Calculated properties

At the HSE06 on r2SCAN geometries level, an O atom (bonded to 4 In; 2.99 Å from the defect) at an O vacancy (charge +2; the missing O was bonded to 3 In and 1 Ga; nearest metals Ga at 2.0 Å, In at 2.3 Å, In at 2.4 Å, In at 2.9 Å and In at 3.5 Å) in In-Ga-Zn oxide (amorphous, 10:1:1 metal atomic ratio) (remark: such values missed their lab check; a learned potential made the glass; includes a lasting rearrangement of the glass; the sign means little, as η is near 1) shows an oxygen-17 quadrupolar coupling C_Q of -2.32 MHz.

At the DFT-r2SCAN level, an O atom (bonded to 3 Ga; 3.79 Å from the defect) at an O vacancy (charge +2; the missing O was bonded to 3 Ga; nearest metals Ga at 2.0 Å, Ga at 2.1 Å, Ga at 2.7 Å, Ga at 2.9 Å and Ga at 3.3 Å) in Ga-Zn-O in the amorphous phase (Ga:Zn at. ratio 5:1) (remark: such values missed their lab check; a learned potential made the glass; includes a lasting rearrangement of the glass) shows an oxygen-17 quadrupolar coupling C_Q of -4.82 MHz and an electric field gradient asymmetry parameter of 0.74.

According to HSE06 on r2SCAN geometries, an O atom (bonded to 1 Ga and 2 Zn; 3.08 Å from the defect) at an O vacancy with one H 2.9 Å away (charge -1; as H on metal; the missing O was bonded to 3 In; the metals nearest to the vacant site are In at 1.9 Å, In at 1.9 Å, In at 2.0 Å, Zn at 2.9 Å and Ga at 3.5 Å) in amorphous InGaZnO4 cooled from the melt at 3 K/ps (remark: such values missed their lab check; a learned potential made the glass; metals trap two of the electrons, and in HSE06 such forms are almost never as stable as charge +1; includes a lasting rearrangement of the glass) has an oxygen-17 quadrupolar coupling C_Q of 5.23 MHz.

At the LAK on r2SCAN geometries level, an O atom (bonded to 1 In and 2 Ga; 2.79 Å from the defect) at an O vacancy holding one H (charge -1; as H on metal; the missing O was bonded to 1 In, 1 Ga and 1 Zn; nearest metals In at 1.8 Å, Zn at 2.1 Å, Ga at 2.3 Å, In at 3.2 Å and In at 3.3 Å) in In-Ga-Zn oxide (amorphous, 2:3:1 metal atomic ratio) (remark: such values missed their lab check; a learned potential made the glass; it may ionize in a larger cell; metals trap two of the electrons, and in HSE06 such forms are almost never as stable as charge +1; includes a lasting rearrangement of the glass) shows an oxygen-17 quadrupolar coupling C_Q of 5.11 MHz.

At the DFT-r2SCAN level, an O atom (bonded to 3 In and 1 Zn; 2.33 Å from the defect) at an O vacancy (charge +2; the missing O was bonded to 3 In and 1 Ga; nearest metals In at 2.2 Å, In at 2.3 Å, Ga at 2.4 Å, In at 2.5 Å and In at 3.3 Å) in In-Ga-Zn oxide (amorphous, 2:1:1 metal atomic ratio) (remark: such values missed their lab check; a learned potential made the glass) shows an oxygen-17 quadrupolar coupling C_Q of -3.09 MHz and an electric field gradient asymmetry parameter of 0.43.

According to LAK on r2SCAN geometries, an O atom (bonded to 2 Ga and 2 Zn; 3.23 Å from the defect) at an O vacancy holding one H (charge -1; as H on metal; the missing O was bonded to 4 Zn; nearest metals Zn at 1.6 Å, Zn at 1.7 Å, Zn at 1.7 Å, Zn at 2.2 Å and Zn at 3.5 Å) in Ga-Zn-O in the amorphous phase (Ga:Zn at. ratio 1:5) (remark: such values missed their lab check; a learned potential made the glass; metals trap two of the electrons, and in HSE06 such forms are almost never as stable as charge +1) has an oxygen-17 quadrupolar coupling C_Q of 2.32 MHz.

At the HSE06 on r2SCAN geometries level, an O atom (bonded to 1 Ga and 2 Zn; 2.55 Å from the defect) at interstitial H (charge -1; as H on metal; nearest metals Zn at 1.8 Å, Ga at 1.8 Å, Zn at 2.2 Å, Zn at 2.5 Å and Zn at 2.7 Å) in In-Ga-Zn oxide (amorphous, 1:1:4 metal atomic ratio) (remark: such values missed their lab check; a learned potential made the glass; usually not the lowest form at this charge) shows an oxygen-17 quadrupolar coupling C_Q of -3.61 MHz.

At the DFT-r2SCAN level, an O atom (bonded to 3 Ga; 2.39 Å from the defect) at an O vacancy with one H 2.5 Å away (charge -1; as H on metal; the missing O was bonded to 3 Ga; the metals nearest to the vacant site are Ga at 1.1 Å, Ga at 1.6 Å, Ga at 2.5 Å, Ga at 3.1 Å and Ga at 3.4 Å) in Ga2O3 (amorphous) (remark: such values missed their lab check; a learned potential made the glass; metals trap two of the electrons) shows an oxygen-17 quadrupolar coupling C_Q of 6.63 MHz and an electric field gradient asymmetry parameter of 0.22.

At the HSE06 on r2SCAN geometries level, an O atom (bonded to 1 In and 3 Ga; 2.74 Å from the defect) at an O vacancy holding one H (charge +1; as H on metal; the missing O was bonded to 1 In and 2 Ga; nearest metals Ga at 1.9 Å, Ga at 2.5 Å, In at 2.6 Å, In at 2.9 Å and Ga at 3.6 Å) in In-Ga-O in the amorphous phase (In:Ga at. ratio 2:1) (remark: such values missed their lab check; a learned potential made the glass) shows an oxygen-17 quadrupolar coupling C_Q of 2.04 MHz.

At the LAK on r2SCAN geometries level, an O atom (bonded to 1 In and 2 Zn; 2.92 Å from the defect) at interstitial H (charge -1; as H on metal; nearest metals Zn at 1.6 Å, Zn at 1.7 Å, Zn at 2.9 Å, Zn at 3.1 Å and Zn at 3.2 Å) in In-Ga-Zn oxide (amorphous, 1:3:6 metal atomic ratio) (remark: such values missed their lab check; a learned potential made the glass; usually not the lowest form at this charge; includes a lasting rearrangement of the glass) shows an oxygen-17 quadrupolar coupling C_Q of 4.22 MHz.

According to DFT-r2SCAN, an O atom (bonded to 2 In and 2 Zn; 3.13 Å from the defect) at an O vacancy with one H 2.4 Å away (charge -1; as H on metal; the missing O was bonded to 2 In and 2 Zn; the metals nearest to the vacant site are In at 1.8 Å, Zn at 2.2 Å, In at 2.4 Å, Zn at 2.4 Å and Zn at 3.5 Å) in In-Zn-O in the amorphous phase (In:Zn at. ratio 1:2) (remark: such values missed their lab check; a learned potential made the glass; it may ionize in a larger cell; metals trap two of the electrons, and in HSE06 such forms are almost never as stable as charge +1) has an oxygen-17 quadrupolar coupling C_Q of 2.05 MHz and an electric field gradient asymmetry parameter of 0.75.

At the LAK on r2SCAN geometries level, an O atom (bonded to 1 In and 2 Ga; 2.75 Å from the defect) at an O vacancy holding one H (charge +1; as H on metal; the missing O was bonded to 2 In and 2 Ga; nearest metals Ga at 1.8 Å, Ga at 2.1 Å, In at 2.5 Å, In at 2.6 Å and In at 3.6 Å) in In-Ga-Zn oxide (amorphous, 3:2:1 metal atomic ratio) (remark: such values missed their lab check; a learned potential made the glass) shows an oxygen-17 quadrupolar coupling C_Q of 3.68 MHz.

At the LAK on r2SCAN geometries level, an O atom (bonded to 1 In and 2 Ga; 3.24 Å from the defect) at an O vacancy holding one H (charge -1; as H on metal; the missing O was bonded to 2 In, 1 Ga and 1 Zn; nearest metals In at 1.7 Å, Ga at 1.8 Å, Zn at 2.3 Å, In at 2.5 Å and Zn at 3.8 Å) in In-Ga-Zn oxide (amorphous, 4:1:1 metal atomic ratio) (remark: such values missed their lab check; a learned potential made the glass; metals trap two of the electrons, and in HSE06 such forms are almost never as stable as charge +1) shows an oxygen-17 quadrupolar coupling C_Q of 5.22 MHz.

At the LAK on r2SCAN geometries level, an O atom (bonded to 1 In and 2 Ga; 2.74 Å from the defect) at an O vacancy holding one H (charge +1; as H on metal; the missing O was bonded to 1 In, 1 Ga and 2 Zn; nearest metals Ga at 1.8 Å, Zn at 2.2 Å, In at 2.5 Å, Zn at 2.9 Å and Ga at 3.2 Å) in In-Ga-Zn oxide (amorphous, 1:1:2 metal atomic ratio) (remark: such values missed their lab check; a learned potential made the glass) shows an oxygen-17 quadrupolar coupling C_Q of 5.35 MHz.

At the HSE06 on r2SCAN geometries level, an O atom (neighbours Ga at 1.78 Å (which has 4 O), Ga at 1.79 Å (4 O); 3.12 Å from the defect) at an O vacancy (charge +2; the missing O was bonded to 2 In and 1 Ga; nearest metals In at 2.2 Å, In at 2.3 Å, Ga at 2.8 Å, Ga at 3.3 Å and Ga at 3.5 Å) in In-Ga-O in the amorphous phase (In:Ga at. ratio 1:2) (remark: such values missed their lab check; a learned potential made the glass; includes a lasting rearrangement of the glass) shows an oxygen-17 quadrupolar coupling C_Q of -5.99 MHz and an electric field gradient asymmetry parameter of 0.64.

At the r2SCAN with semicore states level, an O atom (bonded to 3 Ga at 1.87 to 2.03 Å) in In-Ga-O in the amorphous phase (In:Ga at. ratio 1:5) (defect-free quenched configuration #5) (remark: such values missed their lab check; a learned potential made the glass) shows an oxygen-17 quadrupolar coupling C_Q of 5.38 MHz.

At the r2SCAN with semicore states level, an O atom (bonded to 4 Zn at 1.88 to 2.09 Å) in In-Zn-O in the amorphous phase (In:Zn at. ratio 1:5) (defect-free quenched configuration #4) (remark: such values missed their lab check; a learned potential made the glass) shows an oxygen-17 quadrupolar coupling C_Q of 3.11 MHz.

According to r2SCAN with semicore states, an O atom (bonded to 2 In and 1 Zn at 1.93 to 2.16 Å) in amorphous In-Zn oxide (In:Zn = 5:1) (defect-free, quenched sample 5) (remark: such values missed their lab check; a learned potential made the glass) has an oxygen-17 quadrupolar coupling C_Q of -3.96 MHz.

According to HSE06 on r2SCAN geometries, an O atom (neighbours Ga at 1.81 Å (which has 4 O), Ga at 1.81 Å (4 O); 2.63 Å from the defect) at an O vacancy with one H 3.4 Å away (charge +1; as H on metal; the missing O was bonded to 2 Ga and 1 Zn; the metals nearest to the vacant site are Ga at 1.7 Å, Ga at 2.0 Å, Zn at 2.1 Å, Ga at 3.3 Å and Zn at 3.4 Å) in Ga-Zn-O in the amorphous phase (Ga:Zn at. ratio 2:1) (remark: such values missed their lab check; a learned potential made the glass; the sign means little, as η is near 1) has an oxygen-17 quadrupolar coupling C_Q of -5.24 MHz and an electric field gradient asymmetry parameter of 0.93.

At the r2SCAN with semicore states level, an O atom (bonded to 3 In at 2.12 to 2.21 Å) in In2O3 (amorphous) (defect-free quenched configuration #5) (remark: such values missed their lab check; a learned potential made the glass) shows an oxygen-17 quadrupolar coupling C_Q of -2.94 MHz.

According to HSE06 on r2SCAN geometries, an O atom (bonded to 1 In and 2 Zn; 2.76 Å from the defect) at interstitial H (charge +1; as a hydroxyl; nearest metals Zn at 2.3 Å, Zn at 2.3 Å, Zn at 2.6 Å, Zn at 2.9 Å and In at 3.0 Å) in In-Zn-O in the amorphous phase (In:Zn at. ratio 1:1) (remark: such values missed their lab check; a learned potential made the glass) has an oxygen-17 quadrupolar coupling C_Q of 5.14 MHz.

At the LAK on r2SCAN geometries level, an O atom (bonded to 3 In and 1 Zn; 2.53 Å from the defect) at an O vacancy with one H 2.1 Å away (charge -1; as H on metal; the missing O was bonded to 3 In and 1 Zn; the metals nearest to the vacant site are Zn at 1.7 Å, In at 1.7 Å, In at 2.1 Å, In at 2.6 Å and Zn at 3.6 Å) in In-Ga-Zn oxide (amorphous, 2:1:2 metal atomic ratio) (remark: such values missed their lab check; a learned potential made the glass; it may ionize in a larger cell; metals trap two of the electrons, and in HSE06 such forms are almost never as stable as charge +1) shows an oxygen-17 quadrupolar coupling C_Q of -1.89 MHz.

At the DFT-r2SCAN level, an O atom (neighbours Ga at 1.84 Å (which has 4 O), Zn at 1.88 Å (4 O), Zn at 1.94 Å (3 O); 2.67 Å from the defect) at an O vacancy holding one H (charge -1; as H on metal; the missing O was bonded to 2 In and 1 Ga; nearest metals Zn at 1.6 Å, Ga at 1.7 Å, In at 2.3 Å, In at 2.5 Å and In at 3.7 Å) in amorphous In-Ga-Zn oxide (In:Ga:Zn = 1:2:1) (remark: such values missed their lab check; a learned potential made the glass; metals trap two of the electrons, and in HSE06 such forms are almost never as stable as charge +1) shows an oxygen-17 quadrupolar coupling C_Q of -4.99 MHz and an electric field gradient asymmetry parameter of 0.86.

According to LAK on r2SCAN geometries, an O atom (bonded to 2 Ga and 1 Zn; 3.37 Å from the defect) at interstitial H (charge +1; as a hydroxyl; nearest metals Ga at 2.4 Å, Zn at 2.5 Å, In at 2.6 Å, In at 2.8 Å and Zn at 3.4 Å) in In-Ga-Zn oxide (amorphous, 1:4:1 metal atomic ratio) (remark: such values missed their lab check; a learned potential made the glass) has an oxygen-17 quadrupolar coupling C_Q of 5.44 MHz.

At the DFT-r2SCAN level, an O atom (bonded to 3 In; 3.18 Å from the defect) at interstitial H (charge +1; as a hydroxyl; nearest metals Zn at 2.3 Å, In at 2.6 Å, In at 2.7 Å, In at 2.7 Å and In at 2.8 Å) in In-Zn-O in the amorphous phase (In:Zn at. ratio 2:1) (remark: such values missed their lab check; a learned potential made the glass; the structure isn't a minimum in HSE06) shows an oxygen-17 quadrupolar coupling C_Q of 3.46 MHz and an electric field gradient asymmetry parameter of 0.18.

According to DFT-r2SCAN, an O atom (bonded to 3 In and 1 Zn; to 3 In without the defect; 3.03 Å from the defect) at an O vacancy with one H 3.7 Å away (charge -1; as H on metal; the missing O was bonded to 1 In, 1 Ga and 2 Zn; the metals nearest to the vacant site are Zn at 1.6 Å, In at 2.0 Å, In at 2.2 Å, Zn at 2.3 Å and Ga at 3.0 Å) in amorphous In-Ga-Zn oxide (In:Ga:Zn = 4:2:3) (remark: such values missed their lab check; a learned potential made the glass; it may ionize in a larger cell; metals trap two of the electrons, and in HSE06 such forms are almost never as stable as charge +1) has an oxygen-17 quadrupolar coupling C_Q of 3.64 MHz and an electric field gradient asymmetry parameter of 0.60.

At the r2SCAN with semicore states level, an O atom (bonded to 1 Ga and 3 Zn at 1.88 to 2.13 Å) in Ga-Zn-O in the amorphous phase (Ga:Zn at. ratio 1:2) (defect-free quenched configuration #3) (remark: such values missed their lab check; a learned potential made the glass) shows an oxygen-17 quadrupolar coupling C_Q of -3.07 MHz.

At the DFT-r2SCAN level, an O atom (bonded to 1 Ga and 2 Zn; 3.15 Å from the defect) at an O vacancy holding one H (charge -1; as H on metal; the missing O was bonded to 1 Ga and 3 Zn; nearest metals Zn at 1.7 Å, Zn at 1.9 Å, Ga at 2.2 Å, Zn at 2.6 Å and Ga at 3.2 Å) in Ga-Zn-O in the amorphous phase (Ga:Zn at. ratio 1:1) (remark: such values missed their lab check; a learned potential made the glass; metals trap two of the electrons) shows an oxygen-17 quadrupolar coupling C_Q of 4.67 MHz and an electric field gradient asymmetry parameter of 0.73.